Simulation summary

Task: estimate the DFT (PBEsol) result for trigonal SrAl2H2 (strontium aluminum hydride) (P-3m1).
Answer: phonon-limited resistivity along the most conductive direction at 300 K 24.94 micro-ohm cm, resistivity anisotropy ρ_max/ρ_min 1.09, electron-phonon resistivity at 77 K in the Ziman approximation 3.33 micro-ohm cm, phonon-limited temperature coefficient of resistivity α (300 K) 0.399 % per K, τ_Drude(300 K) 63.0 fs and PBEsol plasma energy 1.74 eV